Relaxed structures from a DFT study of these cases:
- an N vacancy with added F near the interface of Si2N2O on Si(001)
- an N vacancy near the interface of Si2N2O on Si(001)

They can include metastable forms and reference structures, such as a clean host or a free molecule. Learned potentials proposed many of the starting structures, and made any amorphous part.

A periodic cell (FH8N49O25Si161, charge -1, net moment 1 μB), relaxed in r2SCAN:
244
Lattice="11.5491 0 0 0 11.5491 0 -0.0578 0.2343 28.0609" pbc="T T T"
O 7.36 7.504 0.093
N 11.324 0.241 0.168
N 3.5 3.346 0.367
Si 9.494 3.917 0.728
Si 6.542 11.498 0.681
Si 1.38 0.344 0.893
Si 5.102 3.706 0.93
Si 5.894 7.644 0.86
Si 1.366 7.781 0.907
Si 9.699 0.099 0.985
Si 10.482 7.803 0.987
Si 2.076 4.03 1.158
Si 1.891 9.813 2.039
Si 5.812 1.812 2.11
Si 9.624 5.869 2.081
Si 5.957 9.649 2.095
Si 9.522 2.059 2.25
Si 5.589 5.716 2.18
Si 9.751 9.667 2.244
Si 1.669 2.086 2.417
Si 1.92 5.991 2.367
Si 7.641 5.802 3.442
Si 3.892 9.74 3.37
Si 3.803 1.905 3.485
Si 7.622 1.974 3.592
Si 11.471 5.766 3.598
Si 7.781 9.601 3.563
Si 0.083 9.732 3.614
Si 11.353 2.023 3.741
Si 3.826 5.918 3.687
Si 3.824 3.866 4.869
Si 7.662 3.921 4.897
Si 7.673 7.685 4.913
Si 11.523 7.748 4.922
Si 3.86 7.88 4.917
Si 3.816 11.571 4.877
Si 7.688 11.558 4.907
Si 11.498 0.054 5.013
Si 11.466 3.93 5.047
Si 5.742 11.569 6.244
Si 1.917 3.867 6.272
Si 5.733 3.906 6.25
Si 9.531 3.907 6.339
Si 9.591 7.72 6.301
Si 1.916 7.754 6.273
Si 5.758 7.769 6.302
Si 1.915 11.587 6.291
Si 9.564 11.562 6.335
Si 1.906 1.959 7.645
Si 5.738 1.961 7.589
Si 1.924 5.795 7.615
Si 5.723 5.807 7.639
Si 9.563 1.958 7.664
Si 9.569 5.808 7.694
Si 9.559 9.64 7.684
Si 1.886 9.664 7.653
Si 5.745 9.686 7.66
Si 7.623 1.94 8.996
Si 3.833 1.968 8.984
Si 11.514 1.951 8.991
Si -0.007 5.757 8.987
Si 3.808 5.771 9.018
Si 7.631 5.784 9.038
Si 11.514 9.647 9.018
Si 3.814 9.667 9.021
Si 7.637 9.668 9.053
Si -0.014 7.678 10.326
Si 3.809 7.707 10.338
Si 3.799 3.842 10.407
Si 7.615 3.824 10.393
Si 11.524 3.844 10.395
Si 7.62 7.718 10.374
Si 3.819 11.622 10.367
Si 7.634 11.608 10.407
Si 11.515 11.593 10.366
Si 9.596 7.671 11.643
Si 1.897 0.104 11.725
Si 9.564 3.776 11.717
Si 1.899 7.699 11.698
Si 5.694 7.675 11.729
Si 9.59 11.584 11.719
Si 1.882 3.816 11.803
Si 5.701 3.816 11.796
Si 5.707 11.617 11.778
Si 9.483 5.737 12.975
Si 5.665 9.627 13.017
Si 9.616 9.601 12.966
Si 1.893 9.683 12.96
Si 1.904 5.787 13.091
Si 5.697 5.75 13.123
Si 9.639 1.892 13.18
Si 1.877 1.923 13.274
Si 5.698 1.943 13.262
Si 11.409 5.759 14.248
Si 7.653 9.503 14.219
Si 0.006 9.737 14.308
Si 3.733 9.654 14.381
Si 7.716 1.893 14.531
Si 3.804 5.737 14.542
Si 7.638 5.719 14.459
Si 3.776 1.898 14.733
Si 11.502 1.893 14.708
Si 11.359 7.75 15.438
Si 7.673 11.334 15.605
Si 7.549 7.695 15.725
Si -0.033 4.041 15.819
Si 3.719 7.76 15.756
Si 7.809 3.849 15.904
Si 3.764 11.373 15.993
Si 11.503 11.363 16.041
Si 3.79 3.907 16.097
Si 1.641 7.373 16.802
Si 9.519 8.142 16.873
Si 5.858 10.683 16.913
Si 5.619 8.175 17.067
Si 5.892 3.66 17.233
Si 9.392 11.081 17.171
Si 9.733 4.382 17.314
Si 1.762 4.453 17.303
Si 1.865 11.13 17.527
F 1.05 8.524 17.835
O 9.328 0.966 18.024
N 1.626 6.077 17.967
N 9.11 9.539 18.022
N 6.099 2.207 18.291
H 10.066 3.309 18.275
Si 9.783 6.561 18.477
O 5.337 7.293 18.456
O 1.415 3.507 18.583
N 6.322 4.709 18.615
Si 6.194 0.513 18.734
N 2.02 0.854 18.67
N 8.284 7.135 19.134
Si 5.54 6.001 19.428
Si 8.898 1.48 19.492
Si 1.776 2.287 19.549
Si 6.672 3.292 19.511
Si 8.326 8.843 19.473
Si 1.709 9.637 19.545
Si 1.149 6.583 19.615
N 11.047 7.059 19.626
N 4.891 11.264 19.623
Si 3.37 0.439 19.775
N 7.538 0.507 19.886
O 6.852 9.417 19.933
N 8.274 3.041 19.967
N 4.142 5.181 20.007
H 7.975 6.674 19.985
O 0.121 9.708 19.961
N 3.43 2.13 20.095
N 2.166 8.012 20.195
O 10.18 1.239 20.459
N 2.547 10.722 20.636
Si 4.176 3.495 20.736
Si 10.907 8.448 20.673
N 1.372 5.394 20.786
O 6.292 6.506 20.841
Si 5.55 10.055 20.751
O 5.774 3.203 20.88
N 9.283 8.838 20.919
N 0.848 2.566 21.037
Si 3.028 5.553 21.232
N 4.755 8.646 21.424
Si 7.518 0.379 21.599
Si 10.869 2.139 21.63
Si 8.446 3.307 21.684
Si 3.082 8.214 21.734
O 10.053 3.559 21.809
Si 1.373 4.003 21.828
N 3.091 3.986 21.919
N 6.05 11.18 22
H 7.705 4.482 22.115
Si 5.924 7.498 22.103
O 0.017 8.231 22.154
Si 2.427 10.839 22.298
N 8.746 11.023 22.332
N 8.057 1.814 22.498
N 3.076 6.678 22.487
Si 8.723 9.336 22.456
N 7.201 8.517 22.725
O 3.624 0.211 22.794
O 1.078 11.486 22.857
N 2.586 9.302 22.957
Si 5.157 0.363 23.237
N 10.761 1.484 23.245
Si 9.155 0.758 23.416
N 5.184 2.079 23.389
H 6.062 2.579 23.428
N 0.837 4.348 23.468
N 5.388 6.433 23.46
H 6.832 8.858 23.615
Si 11.121 8.106 23.715
Si 0.826 1.143 23.909
O 7.944 6.087 23.855
N 10.535 6.536 23.93
N 9.762 9.164 23.892
N 2.211 2.186 23.968
Si 3.775 6.037 23.971
Si 3.889 2.654 24.31
N 3.52 4.371 24.461
Si 11.326 5.155 24.454
Si 6.526 5.997 24.609
Si 2.209 9.385 24.617
Si 1.914 3.736 24.688
Si 9.209 5.974 24.81
N 0.891 8.245 24.826
N 5.441 11.387 24.829
H 1.784 10.716 24.935
N 8.531 11.593 24.9
N 9.881 4.389 25.019
H 5.224 10.444 25.126
O 6.554 4.498 25.229
Si 9.226 10.061 25.263
N 3.204 6.831 25.398
O 0.587 0.76 25.47
O 3.474 9.335 25.714
O 6.438 7.144 25.769
N 0.655 5.59 25.913
Si 1.513 7.029 25.879
N 4.129 2.103 25.974
Si 5.42 1.001 26.083
N 6.866 1.978 26.145
O 8.098 9.212 26.09
O 8.915 6.706 26.232
N 9.794 1.765 26.321
N 1.639 3.29 26.344
O 10.433 10.517 26.264
Si 8.259 1 26.368
Si 9.763 3.461 26.446
Si 10.983 0.507 26.544
Si 6.877 3.645 26.601
Si 7.707 7.733 26.598
Si 3.558 7.988 26.639
Si 2.939 2.459 27.15
Si 0.794 4.455 27.279
N 8.37 3.908 27.364
N 1.999 7.724 27.387
O 5.441 11.682 27.469
O 5.775 4.24 27.581
H 10.02 8.183 27.636
N 10.787 3.995 27.702
O 4.726 8.05 27.718
O 2.395 1.036 27.78
N 8.141 0.296 27.997

A periodic cell (FH8N49O25Si161, charge -2), relaxed in r2SCAN:
244
Lattice="11.5491 0 0 0 11.5491 0 -0.0578 0.2343 28.0609" pbc="T T T"
O 7.358 7.529 0.11
N 11.325 0.223 0.162
N 3.498 3.322 0.359
Si 9.491 3.901 0.735
Si 6.539 11.469 0.675
Si 1.383 0.314 0.895
Si 5.098 3.676 0.942
Si 5.904 7.62 0.91
Si 1.343 7.737 0.925
Si 9.694 0.081 0.982
Si 10.473 7.79 0.998
Si 2.08 4.006 1.161
Si 1.89 9.789 2.029
Si 5.809 1.785 2.106
Si 9.624 5.853 2.079
Si 5.946 9.645 2.103
Si 9.524 2.046 2.243
Si 5.608 5.681 2.194
Si 9.745 9.66 2.248
Si 1.671 2.064 2.413
Si 1.917 5.963 2.378
Si 7.65 5.795 3.443
Si 3.889 9.744 3.367
Si 3.804 1.909 3.485
Si 7.621 1.972 3.583
Si 11.466 5.761 3.599
Si 7.778 9.612 3.563
Si 0.085 9.73 3.608
Si 11.354 2.016 3.732
Si 3.833 5.912 3.686
Si 3.826 3.867 4.875
Si 7.667 3.92 4.896
Si 7.675 7.691 4.905
Si 11.526 7.75 4.915
Si 3.863 7.884 4.906
Si 3.821 11.578 4.881
Si 7.691 11.568 4.911
Si 11.504 0.056 5.011
Si 11.466 3.924 5.043
Si 1.919 0.056 6.292
Si 1.916 3.883 6.271
Si 5.739 3.921 6.251
Si 9.534 3.915 6.339
Si 9.595 7.739 6.283
Si 1.92 7.768 6.259
Si 5.76 7.785 6.286
Si 5.749 11.594 6.252
Si 9.57 11.578 6.333
Si 1.91 1.982 7.645
Si 5.753 1.989 7.605
Si 1.923 5.821 7.602
Si 5.728 5.833 7.623
Si 1.891 9.678 7.636
Si 5.745 9.697 7.642
Si 9.573 1.974 7.665
Si 9.579 5.834 7.671
Si 9.565 9.652 7.666
Si 3.838 2.007 8.986
Si 7.647 1.98 9.017
Si 11.521 1.985 8.996
Si -0.004 5.801 8.975
Si 3.81 5.809 9
Si 7.642 5.83 9.007
Si 3.817 9.688 9.001
Si 7.64 9.682 9.025
Si 11.52 9.667 9.001
Si 3.82 0.094 10.341
Si -0.006 7.716 10.33
Si 3.81 7.739 10.331
Si 11.521 11.613 10.347
Si -0.016 3.898 10.384
Si 3.805 3.896 10.4
Si 7.657 3.906 10.386
Si 7.63 7.748 10.365
Si 7.636 11.609 10.382
Si 9.603 7.718 11.644
Si 1.902 0.131 11.696
Si 9.598 3.897 11.735
Si 1.907 7.745 11.702
Si 5.699 7.709 11.711
Si 5.706 11.628 11.741
Si 9.59 11.59 11.686
Si 1.883 3.899 11.79
Si 5.732 3.888 11.751
Si 9.639 9.628 12.981
Si 1.9 9.729 12.964
Si 5.655 9.65 13.012
Si 9.584 1.94 13.067
Si 5.722 5.8 13.114
Si 1.91 5.855 13.123
Si 9.577 5.853 13.067
Si 1.869 1.977 13.196
Si 5.729 1.991 13.155
Si 7.653 9.539 14.199
Si 0.03 9.771 14.342
Si 11.495 5.984 14.422
Si 3.73 9.669 14.404
Si 7.702 1.92 14.479
Si 11.424 1.97 14.528
Si 3.831 5.781 14.539
Si 7.659 5.777 14.459
Si 3.822 1.985 14.577
Si 7.661 11.373 15.58
Si 11.401 4.025 15.686
Si 7.604 7.756 15.721
Si 3.762 7.764 15.808
Si 0.065 7.968 15.79
Si 3.854 11.538 15.845
Si 7.75 3.861 15.854
Si 11.409 11.547 15.893
Si 3.775 3.895 16.02
Si 9.572 8.23 16.882
Si 5.853 10.713 16.887
Si 1.652 4.24 17.104
Si 5.673 8.2 17.063
Si 1.857 11.479 17.14
Si 5.85 3.65 17.209
Si 9.654 4.376 17.229
Si 9.371 11.136 17.153
Si 1.905 7.455 17.269
F 2.006 9.918 17.64
N 1.442 5.809 17.747
O 9.291 1.02 18.002
N 9.13 9.601 18.047
H 9.995 3.354 18.242
N 6.073 2.202 18.276
O 1.326 3.322 18.431
Si 9.669 6.53 18.379
O 5.356 7.317 18.456
N 6.283 4.704 18.595
Si 6.16 0.508 18.724
N 1.921 0.682 18.673
N 2.016 7.779 19.012
N 8.21 7.167 19.061
Si 1.01 6.325 19.342
Si 5.52 6.007 19.411
Si 8.856 1.5 19.476
Si 1.711 2.193 19.487
Si 6.627 3.291 19.498
Si 8.331 8.854 19.46
N 10.924 6.838 19.588
N 4.87 11.227 19.619
Si 3.314 0.338 19.746
N 7.513 0.507 19.87
H 7.893 6.701 19.906
N 3.364 2.078 20.013
N 8.226 3.049 19.977
N 4.111 5.203 19.986
O 6.871 9.424 19.969
Si 1.886 9.039 20.191
O 0.282 9.373 20.153
O 10.143 1.24 20.434
Si 4.104 3.473 20.669
N 1.362 5.414 20.728
Si 10.863 8.181 20.702
N 2.575 10.599 20.662
O 5.698 3.177 20.843
O 6.294 6.475 20.835
Si 5.549 10.039 20.769
N 9.291 8.746 20.912
N 0.81 2.559 20.981
Si 3.002 5.585 21.219
N 4.801 8.621 21.488
Si 7.523 0.347 21.579
Si 10.842 2.13 21.605
Si 8.412 3.282 21.694
O 10.02 3.542 21.811
Si 1.347 3.996 21.778
N 3.056 3.986 21.876
Si 3.141 8.284 21.984
N 6.056 11.17 22.004
Si 5.968 7.46 22.114
H 7.653 4.433 22.159
O -0.005 7.952 22.177
Si 2.502 10.851 22.343
N 8.761 10.983 22.291
Si 8.756 9.296 22.442
N 8.057 1.771 22.489
N 3.052 6.664 22.536
O 3.646 0.365 22.634
N 7.255 8.46 22.747
O 1.131 11.444 22.909
Si 5.156 0.41 23.2
N 10.768 1.443 23.205
N 2.794 9.423 23.21
Si 9.161 0.713 23.392
N 5.201 2.118 23.41
N 0.81 4.324 23.422
H 6.076 2.608 23.536
N 5.403 6.404 23.467
Si 11.135 8.044 23.75
H 6.902 8.774 23.652
Si 0.829 1.143 23.9
O 7.951 6.047 23.902
N 9.819 9.159 23.863
N 2.202 2.194 23.961
Si 3.79 6.019 23.996
N 10.512 6.512 24.031
Si 3.873 2.656 24.317
Si 11.306 5.104 24.439
N 3.498 4.367 24.462
Si 6.523 5.968 24.635
Si 1.886 3.749 24.695
N 0.913 8.216 24.845
Si 2.191 9.439 24.796
N 5.366 11.388 24.787
Si 9.197 5.918 24.881
N 8.532 11.549 24.878
N 9.876 4.332 25.028
H 5.217 10.425 25.057
H 1.646 10.711 25.148
O 6.533 4.466 25.242
Si 9.255 10.031 25.245
N 3.243 6.844 25.412
O 0.563 0.796 25.46
O 6.435 7.123 25.789
N 0.726 5.5 25.853
Si 1.54 6.975 25.873
O 3.418 9.363 25.919
N 4.124 2.091 25.973
Si 5.404 0.976 26.07
N 6.861 1.942 26.124
O 8.139 9.152 26.053
O 10.457 10.497 26.243
N 9.779 1.726 26.315
N 1.634 3.237 26.346
O 8.889 6.63 26.306
Si 8.25 0.958 26.355
Si 10.983 0.492 26.545
Si 9.757 3.415 26.458
Si 6.871 3.604 26.609
Si 7.707 7.705 26.622
Si 3.545 7.946 26.717
Si 2.936 2.427 27.155
Si 0.802 4.408 27.281
N 8.365 3.864 27.367
N 1.979 7.619 27.413
O 5.451 11.645 27.444
O 5.773 4.201 27.588
H 10.015 8.184 27.645
N 10.783 3.98 27.694
O 2.402 0.998 27.779
O 4.717 7.971 27.781
N 8.14 0.259 27.98

A periodic cell (FH8N49O25Si161, charge +2), relaxed in HSE06:
244
Lattice="11.5491 0 0 0 11.5491 0 -0.0578 0.2343 28.0609" pbc="T T T"
O 7.346 7.486 0.096
N 11.325 0.228 0.174
N 3.506 3.327 0.38
Si 9.501 3.91 0.73
Si 6.546 11.495 0.682
Si 1.379 0.33 0.901
Si 5.104 3.697 0.94
Si 5.886 7.638 0.862
Si 1.36 7.767 0.91
Si 9.704 0.101 0.988
Si 10.475 7.806 1.007
Si 2.083 4.018 1.158
Si 1.892 9.806 2.043
Si 5.82 1.81 2.122
Si 9.623 5.868 2.089
Si 5.963 9.65 2.098
Si 5.585 5.716 2.187
Si 9.531 2.062 2.257
Si 9.757 9.678 2.256
Si 1.673 2.081 2.421
Si 1.923 5.984 2.368
Si 7.642 5.815 3.446
Si 3.897 9.761 3.373
Si 3.81 1.914 3.487
Si 7.631 1.991 3.599
Si 11.474 5.775 3.598
Si 7.785 9.618 3.569
Si 0.092 9.747 3.618
Si 11.36 2.042 3.749
Si 3.827 5.932 3.691
Si 3.829 0.044 4.884
Si 3.834 3.881 4.864
Si 7.672 3.941 4.896
Si 7.682 7.704 4.907
Si 11.532 7.764 4.911
Si 3.865 7.902 4.908
Si 7.7 11.579 4.908
Si 11.511 0.074 5.012
Si 11.476 3.949 5.05
Si 5.744 3.939 6.244
Si 1.926 0.071 6.29
Si 5.759 0.06 6.251
Si 1.931 3.896 6.265
Si 9.54 3.939 6.335
Si 9.603 7.749 6.287
Si 1.923 7.787 6.261
Si 5.767 7.805 6.288
Si 9.577 11.592 6.331
Si 1.922 1.997 7.641
Si 5.764 2.01 7.6
Si 1.939 5.83 7.6
Si 5.734 5.847 7.625
Si 1.897 9.696 7.645
Si 9.578 1.994 7.657
Si 9.585 5.845 7.682
Si 5.763 9.721 7.654
Si 9.575 9.671 7.676
Si 3.848 2.023 8.977
Si 7.657 2.003 9.008
Si 11.527 2 8.981
Si 0.01 5.803 8.967
Si 3.823 5.821 8.998
Si 7.647 5.846 9.016
Si 3.828 9.713 9.004
Si 7.656 9.713 9.043
Si 11.529 9.686 9.007
Si 3.838 0.124 10.343
Si 11.525 0.09 10.342
Si 0.004 7.72 10.311
Si 3.829 7.756 10.317
Si 7.655 0.106 10.393
Si -0.009 3.901 10.376
Si 3.818 3.906 10.393
Si 7.661 3.914 10.389
Si 7.644 7.767 10.363
Si 9.622 7.734 11.637
Si 1.91 0.167 11.689
Si 9.61 3.908 11.739
Si 5.713 7.726 11.706
Si 1.92 7.753 11.675
Si 9.61 11.645 11.706
Si 5.721 0.116 11.755
Si 1.893 3.9 11.784
Si 5.735 3.883 11.763
Si 1.91 9.745 12.916
Si 5.688 9.674 12.991
Si 9.629 9.659 12.955
Si 9.619 1.985 13.124
Si 5.757 5.806 13.097
Si 1.933 5.867 13.093
Si 9.568 5.865 13.056
Si 1.885 1.995 13.221
Si 5.739 2.009 13.211
Si 7.664 9.542 14.203
Si 3.741 9.686 14.333
Si 0.035 9.853 14.269
Si 11.515 5.974 14.38
Si 7.727 1.943 14.513
Si 3.853 5.747 14.49
Si 7.671 5.766 14.465
Si 3.804 2.001 14.639
Si 11.482 2.072 14.598
Si 7.655 11.37 15.583
Si 7.571 7.744 15.715
Si 3.804 7.773 15.694
Si 11.437 8.028 15.652
Si 11.514 4.153 15.825
Si 7.802 3.883 15.895
Si 3.887 11.468 15.859
Si 11.363 11.566 15.886
Si 3.814 3.948 16.078
Si 1.786 7.369 16.806
Si 9.497 8.216 16.925
Si 5.872 10.679 16.927
Si 1.849 11.68 17.048
Si 5.651 8.158 17.086
Si 5.897 3.649 17.241
Si 9.333 11.129 17.187
Si 9.708 4.41 17.306
Si 1.775 4.457 17.298
O 9.291 1.001 18.027
N 1.65 6.119 17.99
N 9.087 9.593 18.047
F 1.984 9.533 18.183
N 6.087 2.182 18.275
H 10.048 3.349 18.271
O 5.313 7.243 18.432
O 1.423 3.428 18.512
Si 9.754 6.565 18.455
N 1.939 0.722 18.613
N 6.305 4.678 18.627
Si 6.168 0.496 18.755
N 8.26 7.158 19.091
Si 5.505 5.96 19.437
Si 8.86 1.463 19.514
Si 1.714 2.228 19.531
Si 6.651 3.255 19.517
Si 8.299 8.852 19.486
N 11.029 7.014 19.613
N 4.859 11.207 19.616
Si 3.34 0.362 19.727
Si 1.111 6.507 19.67
Si 1.652 9.453 19.796
N 7.506 0.48 19.891
H 7.893 6.68 19.909
O 6.818 9.397 19.919
O 0.068 9.599 19.938
N 3.373 2.057 20.002
N 8.251 3.02 19.976
N 4.112 5.123 20.008
N 2.128 7.893 20.3
O 10.146 1.185 20.454
N 2.488 10.672 20.608
Si 4.136 3.416 20.699
Si 10.836 8.362 20.705
N 1.353 5.298 20.79
O 6.274 6.472 20.828
Si 5.535 10.013 20.777
O 5.723 3.114 20.852
N 9.236 8.792 20.934
N 0.81 2.49 21.004
Si 3.008 5.468 21.256
N 4.74 8.589 21.431
Si 7.505 0.339 21.611
Si 10.832 2.074 21.633
Si 8.43 3.267 21.7
O 10.04 3.503 21.799
Si 1.352 3.903 21.845
Si 3.102 8.123 21.814
N 3.068 3.883 21.898
N 6.036 11.144 22.001
H 7.681 4.436 22.134
Si 5.919 7.441 22.118
O -0.025 8.185 22.161
Si 2.424 10.801 22.306
N 8.728 10.98 22.34
N 8.051 1.767 22.495
N 3.068 6.584 22.515
Si 8.696 9.298 22.488
O 3.63 0.194 22.695
N 7.174 8.483 22.731
O 1.081 11.456 22.844
N 2.583 9.263 22.963
Si 5.139 0.342 23.236
N 10.75 1.425 23.239
Si 9.142 0.713 23.43
N 5.162 2.052 23.392
H 6.043 2.539 23.482
N 0.808 4.273 23.459
N 5.386 6.388 23.469
H 6.799 8.811 23.622
Si 11.099 8.067 23.739
Si 0.816 1.102 23.916
O 7.944 6.056 23.862
N 10.528 6.498 23.944
N 9.745 9.13 23.906
N 2.194 2.149 23.972
Si 3.781 5.979 24.008
Si 3.867 2.614 24.326
Si 11.313 5.107 24.445
N 3.494 4.326 24.455
Si 6.532 5.972 24.625
Si 2.191 9.348 24.637
Si 1.889 3.702 24.711
Si 9.202 5.94 24.829
N 0.885 8.202 24.825
N 5.396 11.367 24.824
H 1.765 10.688 24.913
N 8.521 11.566 24.911
N 9.874 4.359 25.029
H 5.207 10.424 25.13
O 6.554 4.48 25.249
Si 9.214 10.037 25.284
N 3.21 6.806 25.405
O 0.576 0.708 25.466
O 3.447 9.306 25.725
O 6.436 7.131 25.765
N 0.699 5.516 25.872
Si 1.517 6.982 25.876
N 4.126 2.082 25.983
Si 5.419 0.983 26.085
N 6.866 1.958 26.143
O 8.09 9.187 26.099
O 8.906 6.682 26.241
N 9.797 1.739 26.319
O 10.421 10.493 26.276
Si 8.26 0.984 26.381
N 1.636 3.235 26.36
Si 9.763 3.433 26.458
Si 10.978 0.479 26.552
Si 6.881 3.622 26.615
Si 7.699 7.711 26.605
Si 3.544 7.962 26.654
Si 2.944 2.43 27.17
Si 0.801 4.415 27.279
N 8.376 3.876 27.378
N 1.981 7.683 27.386
O 5.455 11.668 27.468
O 5.788 4.22 27.599
N 10.789 3.987 27.703
O 4.708 8.035 27.731
H 10.011 8.173 27.656
O 2.408 1.011 27.804
N 8.145 0.295 28.011

A periodic cell (FH8N49O25Si161, charge +1, net moment 1 μB), relaxed in HSE06:
244
Lattice="11.5491 0 0 0 11.5491 0 -0.0578 0.2343 28.0609" pbc="T T T"
O 7.347 7.492 0.094
N 11.325 0.23 0.172
N 3.506 3.328 0.38
Si 9.502 3.91 0.733
Si 6.546 11.498 0.682
Si 1.379 0.331 0.898
Si 5.104 3.697 0.943
Si 5.887 7.638 0.861
Si 1.36 7.767 0.911
Si 9.703 0.1 0.986
Si 10.475 7.803 1.008
Si 2.083 4.018 1.158
Si 1.891 9.805 2.04
Si 5.821 1.81 2.123
Si 9.624 5.866 2.093
Si 5.962 9.649 2.096
Si 5.586 5.716 2.189
Si 9.53 2.059 2.257
Si 9.755 9.676 2.254
Si 1.673 2.08 2.419
Si 1.923 5.982 2.369
Si 7.642 5.81 3.449
Si 3.895 9.755 3.371
Si 3.808 1.91 3.487
Si 7.631 1.986 3.6
Si 11.475 5.77 3.601
Si 7.784 9.613 3.568
Si 0.091 9.742 3.615
Si 11.36 2.037 3.748
Si 3.827 5.928 3.692
Si 3.833 3.876 4.865
Si 7.671 3.935 4.899
Si 7.681 7.699 4.91
Si 11.532 7.759 4.912
Si 3.863 7.897 4.91
Si 3.825 11.585 4.88
Si 7.698 11.573 4.909
Si 11.511 0.066 5.01
Si 11.476 3.942 5.051
Si 5.741 3.929 6.246
Si 5.753 11.598 6.246
Si 1.924 0.06 6.29
Si 1.929 3.887 6.267
Si 9.54 3.929 6.338
Si 9.603 7.741 6.289
Si 1.922 7.778 6.264
Si 5.764 7.795 6.291
Si 9.579 11.582 6.328
Si 1.919 1.985 7.642
Si 5.755 1.994 7.595
Si 1.937 5.821 7.604
Si 5.731 5.837 7.628
Si 1.895 9.688 7.648
Si 9.58 1.98 7.655
Si 9.584 5.836 7.684
Si 5.757 9.713 7.653
Si 9.574 9.663 7.677
Si 3.843 2.01 8.981
Si 7.651 1.977 8.992
Si 11.527 1.988 8.985
Si 0.008 5.793 8.973
Si 3.82 5.81 9.004
Si 7.645 5.829 9.016
Si 3.825 9.701 9.009
Si 7.652 9.702 9.039
Si 11.527 9.676 9.012
Si 3.834 0.111 10.35
Si 0.001 7.711 10.317
Si 3.822 7.745 10.324
Si 11.525 11.628 10.35
Si 7.653 0.091 10.393
Si -0.01 3.888 10.381
Si 3.812 3.893 10.398
Si 7.654 3.879 10.367
Si 7.638 7.757 10.356
Si 9.61 7.713 11.632
Si 1.909 0.152 11.703
Si 5.74 3.86 11.749
Si 9.591 3.871 11.718
Si 1.915 7.738 11.687
Si 5.712 7.709 11.705
Si 9.607 11.624 11.711
Si 5.72 0.1 11.758
Si 1.89 3.898 11.797
Si 1.909 9.73 12.934
Si 9.546 5.823 13.019
Si 9.632 9.636 12.958
Si 5.684 9.658 12.993
Si 9.622 1.964 13.129
Si 5.751 5.779 13.079
Si 1.918 5.861 13.118
Si 1.883 1.986 13.23
Si 5.732 1.995 13.211
Si 7.664 9.531 14.202
Si 3.748 9.667 14.349
Si 0.029 9.808 14.287
Si 7.664 5.759 14.445
Si 11.459 5.959 14.35
Si 7.723 1.936 14.512
Si 3.869 5.763 14.485
Si 3.803 1.996 14.65
Si 11.482 2.05 14.617
Si 11.451 7.956 15.635
Si 7.658 11.363 15.581
Si 7.581 7.732 15.714
Si 3.809 7.755 15.707
Si 11.505 4.153 15.81
Si 7.795 3.885 15.889
Si 3.876 11.461 15.867
Si 11.381 11.528 15.899
Si 3.8 3.962 16.07
Si 1.798 7.258 16.734
Si 9.517 8.219 16.904
Si 5.873 10.675 16.923
Si 5.656 8.163 17.069
Si 1.852 11.597 17.104
Si 5.884 3.654 17.23
Si 9.342 11.12 17.179
Si 9.707 4.411 17.294
Si 1.757 4.481 17.29
O 9.294 0.995 18.023
N 1.649 6.083 18.034
N 9.09 9.589 18.044
F 1.999 9.707 18.196
N 6.084 2.189 18.273
H 10.032 3.351 18.267
Si 9.76 6.574 18.445
O 5.328 7.259 18.433
O 1.411 3.422 18.495
N 1.942 0.736 18.636
N 6.298 4.684 18.621
Si 6.168 0.501 18.744
N 8.266 7.157 19.097
Si 5.509 5.973 19.429
Si 8.86 1.469 19.503
Si 1.72 2.241 19.52
Si 6.647 3.263 19.509
Si 8.302 8.852 19.476
N 11.031 7.027 19.613
N 4.859 11.221 19.618
Si 3.34 0.382 19.738
Si 1.118 6.517 19.655
Si 1.659 9.488 19.796
N 7.506 0.489 19.887
H 7.914 6.679 19.92
O 6.824 9.405 19.927
O 0.073 9.621 19.944
N 3.376 2.076 20.014
N 8.248 3.025 19.971
N 4.118 5.14 20.015
N 2.134 7.923 20.289
O 10.144 1.199 20.453
N 2.502 10.688 20.634
Si 4.139 3.437 20.699
Si 10.842 8.373 20.696
N 1.351 5.322 20.805
O 6.275 6.481 20.829
Si 5.536 10.025 20.769
O 5.726 3.129 20.853
N 9.241 8.802 20.93
N 0.814 2.507 21.005
Si 3.008 5.485 21.255
N 4.743 8.605 21.433
Si 7.505 0.349 21.603
Si 10.835 2.091 21.626
Si 8.428 3.274 21.69
O 10.036 3.515 21.8
Si 1.354 3.923 21.839
Si 3.101 8.143 21.804
N 3.071 3.902 21.904
N 6.036 11.154 22.001
H 7.679 4.442 22.128
Si 5.92 7.454 22.111
O -0.023 8.196 22.16
Si 2.431 10.811 22.322
N 8.727 10.989 22.338
N 8.049 1.777 22.493
N 3.072 6.604 22.513
Si 8.699 9.306 22.478
O 3.631 0.198 22.741
N 7.179 8.488 22.731
O 1.083 11.46 22.858
N 2.587 9.27 22.972
Si 5.15 0.347 23.242
N 10.751 1.438 23.235
Si 9.143 0.724 23.422
N 5.171 2.058 23.399
H 6.048 2.555 23.463
N 0.811 4.283 23.464
N 5.387 6.399 23.469
H 6.806 8.817 23.621
Si 11.101 8.076 23.733
Si 0.815 1.115 23.913
O 7.945 6.061 23.863
N 10.53 6.506 23.945
N 9.746 9.138 23.903
N 2.197 2.158 23.974
Si 3.781 5.991 24
Si 3.871 2.623 24.321
Si 11.315 5.115 24.448
N 3.499 4.337 24.458
Si 6.531 5.981 24.623
Si 2.191 9.353 24.64
Si 1.894 3.71 24.706
Si 9.203 5.948 24.828
N 0.882 8.209 24.827
N 5.417 11.373 24.831
H 1.76 10.69 24.926
N 8.526 11.577 24.909
N 9.875 4.367 25.032
H 5.214 10.432 25.137
O 6.556 4.492 25.254
Si 9.216 10.046 25.277
N 3.207 6.812 25.404
O 0.575 0.723 25.465
O 3.448 9.313 25.733
O 6.438 7.142 25.763
N 0.691 5.528 25.881
Si 1.514 6.99 25.876
N 4.126 2.087 25.982
Si 5.423 0.993 26.085
N 6.869 1.967 26.147
O 8.095 9.197 26.1
O 8.906 6.69 26.24
N 9.796 1.747 26.324
O 10.423 10.5 26.272
Si 8.261 0.99 26.378
N 1.639 3.247 26.358
Si 10.978 0.486 26.55
Si 9.764 3.442 26.459
Si 6.883 3.631 26.617
Si 7.701 7.72 26.603
Si 3.543 7.965 26.654
Si 2.944 2.436 27.167
Si 0.802 4.423 27.279
N 8.377 3.885 27.38
N 1.981 7.687 27.388
O 5.452 11.679 27.471
O 5.789 4.223 27.603
N 10.791 3.99 27.706
O 4.707 8.031 27.732
H 10.012 8.169 27.656
O 2.405 1.016 27.8
N 8.144 0.297 28.008
